Calculated properties

formula  symmetry  system  theory  result  measured
Sn3NiHf2  R-3m  -  r2SCAN meta-GGA  volume 19.8 Å³/atom  -
PbSn3Si2  Imm2  +1.2% biaxial strain in the (100) plane  HSE06 hybrid DFT  theoretical band gap 0.00 eV  -
InPd2Ta  P4/mmm  -  HSE06 hybrid DFT  bulk modulus 166 GPa  -
Ga2Ni4ZrY  P-6m2  -  r2SCAN meta-GGA  density of states within about 0.2 eV of the Fermi level 0.646 states/eV per atom  -
SrBaS2O8  R-3  -  DFT (PBEsol)  volume 14.4 Å³/atom  -
AgSc3Mg2  P4/mmm  -  r2SCAN meta-GGA  volume 22.0 Å³/atom  -
InAuAs2  P2/m  -  r2SCAN meta-GGA  formation energy -0.09 eV/atom  -
VTaCN  P-3m1  -  HSE06 hybrid DFT  elastic constant C33 709.1 GPa; elastic constant C44 225.6 GPa; Poisson's ratio (Hill average) 0.226; longitudinal speed of sound in a polycrystal 7.564 km/s; transverse speed of sound in a polycrystal 4.503 km/s; elastic Debye temperature 689.1 K  -
BiYNa2Te3Se  Pm  -  r2SCAN meta-GGA  lowest optical phonon at the zone centre (negative if imaginary) 46.16 cm⁻¹; mean electronic relative permittivity 8.196; long-wavelength refractive index (mean over directions) 2.863  -
zinc-blende CdTe  F-43m  at 1 GPa  r2SCAN meta-GGA  Poisson's ratio (Hill average) 0.360; longitudinal speed of sound in a polycrystal 3.302 km/s; transverse speed of sound in a polycrystal 1.543 km/s; elastic Debye temperature 159.0 K  CdTe (zincblende, F-43m) at ambient pressure: Poisson's ratio 0.41, longitudinal speed of sound 3.4 km/s (300 K), transverse speed of sound 1.7 km/s (300 K), Debye temperature 160 K (calorimetric, low-temperature limit)
In5P3AsSb  R3m  -  PET-MAD-S 1.6 (machine-learned potential)  shear modulus (Hill average) 26.02 GPa; Young's modulus (Hill average) 67.89 GPa; elastic constant C11 96.64 GPa; elastic constant C12 39.99 GPa; elastic constant C13 34.83 GPa; elastic constant C33 108.2 GPa  -
Ti5SiMo2Ru4  I4/mmm  -  r2SCAN meta-GGA  volume 14.4 Å³/atom  -